crystal, case, theory, remark, result
Si₃N₄ in the amorphous state, "one Ne atom, at one cell's lowest site, centred 2.7 Å from the nearest atom of the undisturbed glass, closest contact Ne to N 2.72 Å", r2SCAN+rVV10, not checked against measurements; a learned potential made the glass, "solution energy (from the free gas, negative if bound) 0.05 eV; zero-point correction to the solution energy 0.03 eV"
one Pd adatom on freestanding monolayer h-BN with a ring vacancy of six atoms whose 6 edge atoms each bear one H, "where it lands, in a periodic sheet of 72 atoms", HSE06+rVV10 on r2SCAN+rVV10 geometries, -, highest filled level relative to the vacuum (on the atom's side) -5.50 eV; lowest empty level relative to the vacuum (on the atom's side) -1.65 eV